Simulation summary

Task: estimate the HISS result for near-interface Ga vacancy in a pseudomorphic Al0.25Ga0.75N/GaN(0001) heterostructure (1.6 Å into GaN from interface 2, N-polarity (000-1) face of GaN touching Al0.25Ga0.75N, 4 bonds to N) (remark: one site in one model; shallow levels aren't counted; the defect moves or rebonds away from this site; a broken-symmetry spin state).
Answer: stable charge with the Fermi level at the VBM of GaN 4 e and stable charge with the Fermi level at the CBM of GaN -3 e

Q: What does DFT-HSE06 give for an N dangling bond (backed by two Si) with O in place of the N near the interface of Si3N4 on the polar faces of GaN (2.5 Å inside the a-Si3N4 layer, measured from interface 2 with the N-face (000-1) of GaN) (remark: one site in one model; shallow levels aren't counted; its depth differs with its charge)?
A: The stable charge with the Fermi level at the VBM of GaN is 2 e and the stable charge with the Fermi level at the CBM of GaN is 0.00 e.

Q: What does DFT-HSE06 give for the H-decorated V_Ga near the Al2O3/GaN(0001) interface (depth 0.8 Å in the GaN, Ga-polar (0001) face against Al2O3, interface 1) (remark: one site in one model; shallow levels aren't counted; includes a wider rearrangement of the stack)?
A: The stable charge with the Fermi level at the VBM of GaN is 4 e and the stable charge with the Fermi level at the CBM of GaN is -2 e.